First-principles data

1. RhCoP(101) surface (#129), film thickness 9.0 Å: r2SCAN meta-GGA workfunction 4.42 eV
2. TiMo$_3$Ga$_2$C$_2$(11$\bar{2}$0) surface (#156), film thickness 4.5 Å: r2SCAN meta-GGA workfunction 3.87 eV
3. Nb$_2$In$_5$(100) surface (#127), film thickness 5.0 Å: HSE06 hybrid DFT workfunction 4.45 eV
4. CuAl$_2$Se$_4$(101) surface (#121), film thickness 19.1 Å: HSE06 hybrid DFT workfunction 6.18 eV
5. CoCuAl$_2$(110) surface (#225), film thickness 4.1 Å: r2SCAN meta-GGA workfunction 4.77 eV
6. TaNb$_7$(100) surface (#139), film thickness 11.6 Å: r2SCAN meta-GGA workfunction 4.62 eV
7. LiTaIrAl(110) surface (#216), film thickness 15.1 Å: vdW-DF-C09 workfunction 3.45 eV
8. Y$_2$Pt(001) surface (#62), film thickness 17.4 Å: HSE06 hybrid DFT workfunction 2.73 eV